{"compound": "Nb7Rh", "space_group": "R-3m", "system": "neutral Rh-on-Nb antisite (site 1 of 3), 32-atom cell, Nb-rich", "method": "MACE-MPA-0 (machine-learned potential)", "formation energy [eV]": 0.6}
{"compound": "YCaSe2F", "space_group": "#129", "system": "neutral Y(Ca), pure-element reservoirs, 30-atom supercell", "method": "PBEsol", "formation energy [eV]": -1.2}
{"compound": "SnHgAg2S3Te", "space_group": "#8", "system": "neutral V(Sn), pure-element reservoirs, 32-atom supercell", "method": "PBEsol", "formation energy [eV]": 2.3}
{"compound": "Ca4Sr4Ba5", "space_group": "#2", "system": "neutral Ba(i), pure-element reservoirs, 26-atom supercell", "method": "vdW-DF2", "remark": "doubtful: it includes the strain energy of another functional's geometry", "formation energy [eV]": 0.6}
{"compound": "VTi3C2P2", "space_group": "#156", "system": "neutral v(C) (next to 6 Ti), pure-element reservoirs, 32-atom supercell", "method": "SCAN+rVV10", "remark": "doubtful: it includes the strain energy of another functional's geometry", "formation energy [eV]": 2.7}
{"compound": "Al3Ru6Ta2Ti", "space_group": "#164", "system": "neutral V(Ru) (next to 4 Al and 4 Ta), pure-element reservoirs, 36-atom supercell", "method": "PBEsol", "formation energy [eV]": 2.8}
{"compound": "Sn4GeSi3", "space_group": "#160", "system": "neutral V(Si) (next to 4 Si), pure-element reservoirs, 32-atom supercell", "method": "LDA", "formation energy [eV]": 1.8}
{"compound": "InCu2Ba", "space_group": "#166", "system": "neutral O(i), pure-element reservoirs, 32-atom supercell", "method": "PBEsol", "formation energy [eV]": -3.7}
{"compound": "Al3Ta2Hf4C3", "space_group": "#15", "system": "neutral V(C) (site 1 of 2), pure-element reservoirs, 24-atom supercell", "method": "SevenNet-0 (machine-learned potential)", "formation energy [eV]": 2.9}
{"compound": "Pb7Se6Te", "space_group": "#2", "system": "neutral V(Pb) (site 4 of 4), pure-element reservoirs, 28-atom supercell", "method": "PBEsol", "formation energy [eV]": 2.1}
{"compound": "ZnCd2S2Te", "space_group": "#156", "system": "neutral V(Cd) (site 1 of 4), pure-element reservoirs, 36-atom supercell", "method": "r2SCAN", "formation energy [eV]": 3.9}
{"compound": "Al5GaN4P2", "space_group": "#8", "system": "neutral Al(P) (site 2 of 2), pure-element reservoirs, 24-atom supercell", "method": "SCAN+rVV10", "remark": "doubtful: it includes the strain energy of another functional's geometry", "formation energy [eV]": 4.3}
{"compound": "MgZrRhZn", "space_group": "F-43m", "system": "neutral Zr-on-Zn antisite, 32-atom cell, from the pure elements", "method": "PET-OMat-S (machine-learned potential)", "formation energy [eV]": 0.9}
{"compound": "Nb2ScBa3O9", "space_group": "#164", "system": "neutral V(Ba) (site 1 of 2), pure-element reservoirs, 30-atom supercell", "method": "HSE06", "remark": "doubtful: it includes the strain energy of another functional's geometry", "formation energy [eV]": 2.8}
{"compound": "orthorhombic PbBaO3", "system": "neutral Xe(i), pure-element reservoirs, 30-atom supercell", "method": "LDA", "remark": "doubtful: it includes the strain energy of another functional's geometry", "formation energy [eV]": 6.3}
{"compound": "Pt2Sn2TaSe10", "space_group": "#164", "system": "neutral F(i), pure-element reservoirs, 45-atom supercell", "method": "r2SCAN+D3(BJ)", "formation energy [eV]": -2.7}